First-principles data

DFT-HSE06 predicts that a near-interface O vacancy in polar-face SiO$_{2}$/4H-SiC interface model 3 (0.8 Å into the amorphous SiO$_{2}$ from interface 1, the Si face (0001) of 4H-SiC against SiO$_{2}$, site bonded to 2 Si) (remark: one site in one model; a metastable level; this method missed its lab check; includes rebonding) has a Franck–Condon level for +2 → +1 above the valence band top of 4H-SiC of 1.85 eV, a reorganisation energy released in charge state +1 after vertical charge transition from +2 of 1.21 eV and a mass-weighted atomic displacement on charge capture or emission, ΔQ (+2/+1) of 12.0 amu^½ Å.